formula, symmetry, case, theory, remark, result
monoclinic ZrO2, P21/c, "Os on Zr's site, charge -3, spin 1/2, about C1 symmetry, nucleus: O with 1 Os at 2.08 Å and 3 Zr at 2.11 to 2.23 Å, 2.08 Å from the atom with the most spin", r²SCAN on HSE06 geometries, this charge is never the stable one, quadrupole coupling eQVzz/h of ¹⁷O -3.14 MHz; net spin on the atom (in its Voronoi cell) 0.013 electrons
surface reaction SiH3N(C(CH3)(NCH(CH3)2))(CH(CH3)2)(ads) → iPr-AMD(ads) + SiH3(ads) on δ-Ni2Si(100) with Ni termination (lattice parameters b < a < c), -, "iPr-amd: N,N'-diisopropylacetamidinate", harmonic transition-state theory on rev-vdW-DF2, "this method missed its lab check on barriers; a lower, chelated state may have been missed; it probably has a faster way to split", log10 of the forward rate constant in s⁻¹ (200 °C) 1.8; log10 of the forward rate constant in s⁻¹ (300 °C) 3.7; log10 of the forward rate constant in s⁻¹ (400 °C) 5.0
cluster of 2 manganese atoms on hydroxylated monoclinic HfO2(-111) with 2.3 terminal OH per nm² and 2.3 bridging OH per nm², -, "most favorable adsorption geometry found, cluster unreacted with the surface", rev-vdW-DF2, the same calculation in r2SCAN+rVV10 missed its lab check; may include a change of the surface itself; a cluster changed between flat and heaped in this method; its magnetic state differs between methods, binding energy per atom against isolated adatoms (positive if bound) 0.55 eV; energy to detach one atom as an isolated adatom 1.11 eV; binding energy per atom against free atoms (positive if bound) 1.64 eV
one Al atom adsorbed on a monolayer of h-BN, -, -, DFT (PBEsol), the same calculation in r2SCAN+rVV10 missed its lab check on metal adatoms, adsorption energy from the free atom (negative if bound) -0.358 eV
wurtzite BeO, P63mc, "B on Be's site next to interstitial H, charge -4, C1 symmetry, local vibrational mode: the highest of 2, mainly a stretch of B-H", r2SCAN meta-GGA, the structure may be metastable in r2SCAN; the neighbours' giving way would lower it by roughly 1%, anharmonic fundamental wavenumber (along this mode alone) 2819 cm-1; anharmonic first-overtone wavenumber 5574 cm-1; anharmonic fundamental wavenumber (with D in place of H) 2081 cm-1; anharmonic H/D wavenumber ratio 1.355; anharmonic change of the wavenumber (from the harmonic one) -2.3 %
HfZrO4, P21, "Gd on Zr's site, an ordered alloy", HSE06 hybrid DFT, -, displacement of the Gd atom from the lattice site (charge +1) 0.05 Å
amorphous GaZnO_x (Ga/Zn = 2/1), -, "Ga atom (bonded to 4 O; 2.40 Å from the defect) at an O vacancy holding one H (charge +1; as H on metal; the missing O was bonded to 2 Ga and 2 Zn; nearest metals Zn at 1.9 Å, Ga at 1.9 Å, Zn at 2.4 Å, Ga at 2.4 Å and Zn at 3.4 Å)", r2SCAN meta-GGA, such values missed their lab check; a learned potential made the glass, quadrupole coupling C_Q of ⁷¹Ga 22.5 MHz; field-gradient asymmetry η 0.80
bare Si(001) slab with the (2×1) reconstruction, -, "band of the umbrella of SiH3 bonded to C (mixed with the antisymmetric deformation of SiH3 bonded to C; one mode per cell) at the reacting site after the step SiH4(g) → SiH3* + H* (at the two atoms of one dimer (bare Si and bare C)), 2.4 nm² per periodic cell", DFT (PBEsol), "not checked against measurements; another conformer than in r2SCAN+rVV10; the product may have lower forms; rough, from few k-points", "infrared intensity (per cell, summed over both in-plane directions) 45 km/mol"
transition structure for CoH(CH3)Cl2 formation from CoCl2 and CH4 by gas-phase oxidative addition, -, reaction path with spin multiplicity 2, ωB97X-D3(BJ), -, magnitude of the imaginary frequency 1191 cm-1; total Hirshfeld charge on the first reactant's atoms -0.14 e; net spin population on the first reactant's atoms 1.24
dimolybdenum carbide, Pbcn, "interstitial Cl (Cl(i)), chlorine in its most stable position, adjacent to 6 Mo and 3 C, with off-site displacement of host C", r2SCAN meta-GGA, -, shortest Cl-Mo distance 2.26 Å; shortest Cl-C distance 2.85 Å; distance of Cl from the nearest ideal Mo site (an occupied one) 1.67 Å; distance of Cl from the nearest vacated C site 1.8 Å
reaction Ru(PhEt)(chd)* → Ru(chd)* + PhEt* on Ru(10-15) precovered with 5.9 CO per nm², -, "1.69 nm² cell, PhEt: ethylbenzene, chd: 1,3-cyclohexadiene", optB88-vdW//rev-vdW-DF2, the same calculation in rev-vdW-DF2 missed its lab check on clean surfaces' barriers; the clean surface's value is doubtful, "energy of the transition state less that on the clean surface, both relative to the gas 1.08 eV"
bare α-Al2O3(0001), -, "etch step CF4(g) → CF2 (on 1 O) + 2 F (each on 1 Al), with the surface's O-Al formed, and O-Al parted (CF4 breaking its C-F bond), 1.37 nm² cell", transition-state theory on rev-vdW-DF2//r²SCAN+rVV10, not checked against measurements, "log10 of the rate of crossing the barrier in s⁻¹ (from the gas at 1 Torr, per free site, 25 °C) -20.9; log10 of the rate of crossing the barrier in s⁻¹ (from the gas at 1 Torr, per free site, 250 °C) -11.0; log10 of the rate of crossing the barrier in s⁻¹ (from the gas at 1 Torr, per free site, 600 °C) -5.6; log10 of the rate constant of crossing the barrier in s⁻¹ (from the adsorbed state, 25 °C) -14.7; log10 of the rate constant of crossing the barrier in s⁻¹ (from the adsorbed state, 250 °C) -3.1; log10 of the rate constant of crossing the barrier in s⁻¹ (from the adsorbed state, 600 °C) 3.1"
"Hf0.5Zr0.5O2 (polar orthorhombic, No. 29) doped with La and V on 9.38% and 9.38% of the cation sites respectively", -, "fully relaxed, one Hf13Zr13La3V3O64 special quasirandom structure (SQS), single-domain, x_1 along the long axis and x_3 along P, with P referenced to fluorite", DFT-LDA, not checked against measurements; functionals disagree widely, piezoelectric constant e33 -1.68 C/m²
4H-silicon carbide, -, "interstitial Au (Au(i)), 4H polytype, charge 0, spin 1/2, about C1 symmetry, nucleus: Si with 2 C at 1.79 to 1.83 Å, 1 Au at 2.15 Å and 2 Si at 2.45 to 2.49 Å, with the most spin", HSE06 hybrid DFT, this charge is never the stable one; the isotropic part lacks core polarization, isotropic ²⁹Si hyperfine coupling a -425 MHz; axial ²⁹Si hyperfine coupling b (A∥ = a + 2b) -50.0 MHz
Mg at the Σ11 (113)[1-10] symmetric tilt grain boundary in bcc Mo, -, "replacing the most tightly squeezed molybdenum atom, one solute atom for every 0.99 nm²", r2SCAN meta-GGA, this method missed its lab check, segregation energy from a substitutional site in bulk Mo (negative if bound) 0.10 eV
"HfO2 (polar orthorhombic, No. 29) doped with Y and Ta on 6.25% and 6.25% of the cation sites respectively", -, "coherent with the (001) plane of the polar phase at +2% biaxial strain, in its own most stable orientation, one SQS supercell (Hf28Y2Ta2O64)", r2SCAN meta-GGA, not checked against measurements, energy relative to the polar Pca21 film -12.6 meV per formula unit
gaseous triplet Cu(C2H5)I2, -, -, ωB97X-D3(BJ), "a species has a lower, rearranged form; a species is a high-lying triplet, not what would really form", dipole moment 4.60 D
OH-terminated α-cristobalite SiO2(101) with 4.9 single Si-OH groups per nm², -, "band of the rock of CH3 bonded to Mo (the higher in wavenumber of 2 such; one mode per cell) at the reacting site after the step O-MoCl4* + AlMe3 → O-MoMeCl3* + AlMe2Cl (earlier: MoCl5 binds at O-H and loses Cl as HCl), 1.6 nm² per periodic cell", r²SCAN+rVV10, such values missed their lab check in r2SCAN+rVV10; the product may have lower forms, harmonic wavenumber 771 cm-1; harmonic wavenumber with D in place of H 574 cm-1
Zr substituting for Ti in amorphous TiSi, -, "sample mean, one value per site", RPBE on r²SCAN geometries, not checked against measurements; a learned potential made the glass; sites were chosen for an easy hop of the host's atom, binding energy to a neighbouring Ti vacancy (positive if they attract) 0.18 eV; barrier to hop into a neighbouring Ti vacancy 0.95 eV; activation energy of the vacancy hop relative to Ti's own (barrier difference less binding) -0.12 eV
amorphous phase of In-Ga-Zn-O with 1:3:6 cation stoichiometry, -, "O atom (bonded to 2 Ga and 1 Zn; 1.67 Å from the defect) at an O vacancy holding one H (charge -1; as H on metal; the missing O was bonded to 2 Ga and 1 Zn; nearest metals Ga at 1.7 Å, Zn at 1.9 Å, Ga at 2.5 Å, Zn at 3.2 Å and Ga at 3.3 Å)", r2SCAN meta-GGA, "not checked against measurements; a learned potential made the glass; it may ionize in a larger cell; metals trap two of the electrons, and in HSE06 such forms are almost never as stable as charge +1; without the cell's charged background, about 0.2 eV higher per unit of positive charge; with the core hole its sign may differ", initial-state O 1s binding-energy shift (relative to its element's mean in the defect-free film) -0.45 eV; initial-state O 1s binding-energy shift (relative to the same atom without the defect) -0.27 eV
β-Si3N4(0001) with 6.0 NH2 and 6.0 NH per nm², -, "reaction N-H* + N-Mg(C5H5)* → (N)2Mg* + CpH (later ligand exchange; following N-H* + MgCp2 → N-Mg(C5H5)* + CpH; the grafted Mg is bonded to one N and two NH2 of the surface), 1.50 nm² cell", HSE06-D3(BJ)//r²SCAN+rVV10 with a ωB97M-V cluster correction, r2SCAN+rVV10 missed its lab check on barriers, "activation barrier 1.67 eV; reverse barrier (from the adsorbed products) 0.44 eV; overall barrier (largest rise from any state to a later one, desorption included) 1.85 eV"
"intermediate, Si-N cleavage in SiF3-N(SiH3)2 by OH⁻ (aq), SiN_x cluster model", -, "1 further explicit water, etchant at 1 mol/L, associative path; at this point: adduct", ωB97M-V/SMD//B3LYP-D4, -, Si-N Wiberg bond order (bond to the leaving group) 0.71; intrinsic atomic orbital charge on the central Si 1.95 e; intrinsic atomic orbital charge on the leaving N -1.33 e; Si-O Wiberg bond order (new bond) 0.68
amorphous In-Zn oxide (In:Zn = 1:2), -, "O atom (neighbours Zn at 2.05 Å (which has 4 O), Zn at 2.07 Å (4 O), Zn at 2.07 Å (5 O), In at 2.16 Å (5 O)), defect-free, quenched sample 6, 1 eV broadening, energy scale calibrated to ZnO's measured peak", r²SCAN with a full core hole, such values missed their lab check; a learned potential made the glass, onset of the O K-edge absorption (where the cross-section reaches 0.25 Mb) 531.38 eV; centroid of the O K-edge absorption (over 528 to 548 eV) 538.49 eV; peak energy of the O K-edge absorption (1st of 4 peaks) 533.0 eV; peak energy of the O K-edge absorption (2nd of 4 peaks) 534.5 eV; peak energy of the O K-edge absorption (3rd of 4 peaks) 536.7 eV; peak energy of the O K-edge absorption (4th of 4 peaks) 543.3 eV
gallium(III) nitride, -, "P–N complex (P(N)–N(i)), charge -1, C1 symmetry, local vibrational mode: the 2nd highest of 3 found about its light atoms, in a phonon gap", PBEsol at r²SCAN's lattice, "its lab check passed, but had no case like this", harmonic wavenumber 390 cm-1